DFT results

[DFT (PBEsol)] NH2-terminated α-cristobalite SiO2(101) (4.9 NH2/nm²), band of the bend of NH bonded to two Si (one mode per cell) at the reacting site after the step N-H* + SiMe3(NMe2) → N-SiMe3* + HNMe2, 1.6 nm² per periodic cell (remark: not checked against measurements; one of several forms of this termination; the product may have lower forms): out-of-plane IR intensity per cell = 60 km/mol
[DFT (PBEsol)] Si(110) slab with H atoms on the remaining surface sites, band of the torsion of SiH bonded to Si (mixed with the bend of H bonded to two Si; one mode per cell) at the reacting site after the step SiH2Cl* → SiH* + HCl(g) (at two bonded surface atoms (Si-SiH2Cl and Si-H)), 1.3 nm² per periodic cell (remark: not checked against measurements; the product may have lower forms; rough, from few k-points): in-plane infrared intensity Ix + Iy per cell = 12 km/mol